DFT results

Crystal & Functional & Result \\
\hline
oxygen adsorbed on a single atomic layer of rhodium on copper (111) subjected to +5% strain & PET-MAD (a learned potential) & adsorption energy of oxygen at a coverage of 1/4 ML -3.34 eV; adsorption energy of oxygen on increasing the coverage from 1/4 to 1/2 ML -2.54 eV; O adsorption energy (θ = 1/2 → 1 ML) -1.11 eV; wavenumber of the perpendicular mode of adsorbed O at 1/4 ML 539 1/cm \\
oxygen adsorbed on a Re bilayer on Nb(110) at a strain of -4.8% & PET-MAD (a learned potential) & adsorption energy of oxygen at a coverage of 1/4 ML -4.60 eV; adsorption energy of oxygen on increasing the coverage from 1/4 to 1/2 ML -4.46 eV; O adsorption energy (θ = 1/2 → 1 ML) -3.79 eV; wavenumber of the perpendicular mode of adsorbed O at 1/4 ML 523 1/cm \\
chemisorbed O on 1 ML of Al on Ag-covered Pt(111) strained by -0.5% & r2SCAN (our DFT code, free layers: 2, k points: 12, layers: 4, spin orbit: False) & adsorption energy of oxygen at a coverage of 1/4 ML -4.35 eV; adsorption energy of oxygen on increasing the coverage from 1/4 to 1/2 ML -4.83 eV \\
oxygen on Rh(111) at -2% strain & BEEF-vdW (Quantum ESPRESSO) & adsorption energy of oxygen at a coverage of 1/4 ML -1.70 eV; adsorption energy of oxygen on increasing the coverage from 1/4 to 1/2 ML -1.12 eV; O adsorption energy (θ = 1/2 → 1 ML) -0.103 eV; work-function change Δφ at 1/4 monolayer 0.73 eV; wavenumber of the perpendicular mode of adsorbed O at 1/4 ML 482 1/cm \\